Calculated properties

gas-phase ion-pair dissociation e⁻ + RuO₂F₂ → RuO₂F⁺ + F⁻ + e⁻ | CCSD(T)//ωB97X-D3(BJ) (remark: not checked against measurements; some of this molecule's thresholds have a large triples correction; a ground state's spin is unsure; spin-contaminated) | thermodynamic threshold (T = 0 K): 10.75 eV
gas-phase dissociative ionization e⁻ + Al(iPr)2 → Al(iPr) + iPr⁺ + 2 e⁻ | PBE0-D3(BJ)//ωB97X-D3(BJ) (remark: not checked against measurements) | thermodynamic threshold (T = 0 K): 8.87 eV